DFT results

[M06-SX] tetragonal In₃AsSb₂ (I4̄m2): computed electronic band gap = 0.20 eV
[AM05] trigonal SnCd₅S₄Se₂ (P3̄m1): computed electronic band gap = 0.00 eV
[MS2] hexagonal SrRbCO₃F (P6̄m2), using the KSrCO₃F cell parameters: computed electronic band gap = 4.75 eV
[HLE17] orthorhombic ordered Mg₀.₇₅Zn₀.₂₅O (Pmm2), at a pressure of 16 GPa: computed electronic band gap = 3.84 eV
[HISS] orthorhombic ZnNiHf₄ (Cmmm): computed electronic band gap = 0.00 eV
[vdW-DF3-opt1] SrGe2Bi (P4/mmm): computed electronic band gap = 0.00 eV
[PBEsol+D3(BJ)] monoclinic AuCsTeSe₂ (C2/c): computed electronic band gap = 0.25 eV
[HSE06] hexagonal GaInZn₄O₇ (P6₃/mmc), uniaxial [11̄00] strain of +2%: computed electronic band gap = 2.74 eV; vs observed: GaInZn4O7 (amorphous): optical gap 2.85 eV (298 K, nominal target composition, film Zn content differs, Tauc plot)
[HISS] Zr2CoNi (P21/m), at 8 GPa: computed electronic band gap = 0.00 eV
[HSE06] Pb3Zn2Se2Te3 (R3m), on the lattice of Hg3Zn2Se2Te3: computed electronic band gap = 0.57 eV
[LAK] trigonal Ga₃InP₃Sb (P3m1): computed electronic band gap = 0.19 eV
[LDA] monoclinic SnHfTa₂Se₈ (C2/m): computed electronic band gap = 0.00 eV